At the RPA@r2SCAN level, Nb$_{2}$CoIr$_{5}$ (I4/mmm) shows an E$_{mix}$ (ref. NbIr$_{3}$ and NbCo$_{3}$, both Pm-3m) of -8.537 meV/atom.